Computed values

HfTaNbC3 (#107), (110) slab, 6.7 Å thick film / DFT (PBEsol) / work function: 3.41 eV
WC-type MoN, (11-20) slab, 7.2 Å thick film / DFT (r2SCAN) / work function: 4.36 eV [measured: MoN (phase not stated): work function = 5.33 eV (capacitor top electrode material)]
L12 TaCo3 (Pm-3m), (111) surface, 4.1 Å film / DFT (PBEsol) / work function: 4.87 eV
Ti4Al2CN (#164), (10-10) slab, 10.4 Å thick film / DFT (PBEsol) / work function: 3.81 eV